Computed values

Calculations on tetragonal PbC<sub>4</sub>O<sub>4</sub> (lead squarate) [I4<sub>1</sub>/amd] with DFT-r2SCAN yield an occupation n_2p per O atom of 4.7 and a VBM-referenced center of mass of the occupied O 2p partial DOS of -3.30 eV.

Calculations on tetragonal yttrium palladium zinc silicide (YPdZnSi<sub>2</sub>) [I-4m2] with DFT-r2SCAN yield a volume per atom of 16.8 Å^3/atom.